According to r²SCAN, L12 CrPt3 (Pm-3m) (biaxially strained by +1.5% in the (001) plane) (remark: without LO-TO splitting) has a highest zone-center phonon of 208 cm-1.
According to GGA-PBEsol, B3AlP3As (Pmm2) (remark: without LO-TO splitting) has a highest zone-center phonon of 735 cm-1.
At the GGA-PBEsol level, Al4P2AsSb (Amm2) (biaxially strained by +1.5% in the (001) plane) (remark: without LO-TO splitting) shows a highest zone-center phonon of 402 cm-1.
At the r2SCAN+D3(BJ) level, Pt3Se4Te2 (P3m1) ([11-20] axis strained uniaxially by +0.8%) (remark: without LO-TO splitting) shows a highest zone-center phonon of 217 cm-1.
At the GGA-PBEsol level, Cr2Ga (I4/mmm) (remark: without LO-TO splitting) shows a highest zone-center phonon of 367 cm-1.
At the r²SCAN level, CdCN2 (R-3m) (strained +3% in shear between [0001] and [11-20]) (remark: without LO-TO splitting) shows a highest zone-center phonon of 2075 cm-1.
According to r²SCAN, BaAu2GeSe4 (I222) (remark: without LO-TO splitting) has a highest zone-center phonon of 269 cm-1.
According to GGA-PBEsol, LaCu2Ga3 (P6/mmm) (+0.8% biaxial strain in the (10-10) plane) (remark: without LO-TO splitting) has a highest zone-center phonon of 249 cm-1.